DFT results

| formula | symmetry | case | method | remark | surface energy [J/m2] |
|---|---|---|---|---|---|
| Ag₃Au | R3̄m, no. 166 | (112̄0) facet, 4.3 Å film | DFT (LDA) | doubtful: it includes the strain energy of another functional's geometry | 1.68 |
| AsCd₂Cl | P3m1, no. 156 | (112̄0) facet, 8.9 Å film | PBEsol+D3(BJ) | doubtful: it includes the strain energy of another functional's geometry | 0.32 |
| CNTi₃V | Imm2, no. 44 | (100) facet, 8.1 Å film | DFT (PBE) | - | 2.00 |
| Bi₂SrZr | R3̄m, no. 166 | (112̄0) facet, 6.5 Å film | optB88-vdW | doubtful: it includes the strain energy of another functional's geometry | 0.83 |
| α-quartz GeO₂ | P3₂21, no. 154 | (0001) facet, 9.6 Å film | DFT (PBE) | - | 0.49 |
| In2Ga2AlP5 | R3m | (11-20) surface, 6.0 Å film | SevenNet-l3i5 (machine-learned potential) | - | 0.67 |
| Ge₂NiPd | Pmn2₁, no. 31 | (100) facet, 7.0 Å film | DFT (PBEsol) | - | 1.49 |
| Co₅Fe₂ | C2/m, no. 12 | (100) facet, 3.9 Å film | EAM (force field) | - | 2.21 |
| Na3In2CoO6 | C2/m | (010) surface, 14.1 Å film | DFT (PBEsol) | - | 1.30 |
| antifluorite Na₂S | - | (111) facet, 15.1 Å film | DFT (r2SCAN) | - | 0.30 |
| C40 Si₂Ta | P6₂22, no. 180 | (0001) facet, 8.7 Å film | DFT (PBE) | doubtful: it includes the strain energy of another functional's geometry | 2.38 |
| ordered InAs₀.₆Sb₀.₄ | Imm2, no. 44 | (100) facet, 6.8 Å film | MACE-MPA-0 (machine-learned potential) | - | 0.43 |